Simulation summary

HfN3Y2 [I4/mmm]; DFT (r2SCAN); λ_dip (reflectance): 570 nm; reflectance at the dip: 2 %
ScTe4 [P4/mcc]; r2SCAN+rVV10; λ_dip (reflectance): 660 nm; reflectance at the dip: 42 %
Fe3Ti2V [P4/mmm]; DFT (r2SCAN); λ_dip (reflectance): 500 nm; reflectance at the dip: 47 %
AsLaORu [P4/nmm]; DFT (r2SCAN); λ_dip (reflectance): 470 nm; reflectance at the dip: 32 %